- interstitial H in amorphous InGaZnO4, 168-atom sample no. 3, Fermi level at the conduction band minimum, against ½H2: HSE (remark: a learned potential made the glass; not checked against measurements; includes a lasting rearrangement of the glass) ΔEf of OH adjacent to two trapped electrons at its lowest-energy site (q = -1) -0.35 eV